According to DFT-PBE, Sn substituting for Zn (Sn_Zn) in Al5Zn2 (C2/m, no. 12) (+1.5% biaxial strain in the (001) plane (cubic {311}), 1 in 10 substituted) (remark: doubtful) has a ΔE_sub of 0.5 eV.
At the optB88-vdW level, Bi substituting for Si (Bi_Si) (next to 4 Si) in ordered Sn0.125Si0.875 (P-43m, no. 215) (sublattice concentration 1/28) (remark: doubtful: it includes the strain energy of another functional's geometry) shows a ΔE_sub of 1.5 eV.
At the DFT-PBEsol level, Al substituting for Si (Al_Si) in Ga2CuSiN4 (P-6m2, no. 187) (sublattice concentration 1/4) shows a ΔE_sub of 0.1 eV.
According to DFT-PBE, Zn substituting for Al (Zn_Al) (6-fold site) in Al2GaInO6 (Cm, no. 8) (sublattice concentration 1/6) has a ΔE_sub of 5.5 eV.
At the DFT-PBE level, Ga substituting for Si (site 2 of 4) in GeSi4C5 (P3m1) (1 in 16) (remark: doubtful) shows a ΔE_sub of 2.3 eV.
According to DFT-PBE, In substituting for Mo (In_Mo) (site 2 of 2) in MoW2N3 (P3m1, no. 156) (sublattice concentration 1/8) has a ΔE_sub of 2.5 eV.
According to vdW-DF-cx, Hf substituting for vanadium (Hf_V) in VGaC2 (R3m, no. 160) (sublattice concentration 1/7) (remark: doubtful: it includes the strain energy of another functional's geometry) has a ΔE_sub of -0.1 eV.
According to DFT-PBE, P substituting for Si (P_Si) in 3C-SiC (sublattice concentration 1/16) (remark: doubtful: it includes the strain energy of another functional's geometry) has a ΔE_sub of 1.6 eV.
At the PET-MAD-S 1.6 (machine-learned potential) level, Bi substituting for Sb (Bi_Sb) in anti-Th3P4-type La4Sb3 (sublattice concentration 1/12) shows a ΔE_sub of 0.4 eV.
According to DFT-r2SCAN, Cu substituting for Ag (Cu_Ag) (next to 12 Ag) in Al4Ag3 (I4/mmm, no. 139) (sublattice concentration 1/15) has a ΔE_sub of 0.4 eV.
According to DFT-PBE, Si substituting for P in zinc-blende GaP (F-43m) (1 in 16) has a ΔE_sub of 1.7 eV.
According to DFT-PBE, Sb substituting for Si (Sb_Si) (site 8 of 9) in ordered Ge0.25Si0.75 (P3m1, no. 156) (sublattice concentration 1/27) (remark: doubtful: it includes the strain energy of another functional's geometry) has a ΔE_sub of 1.0 eV.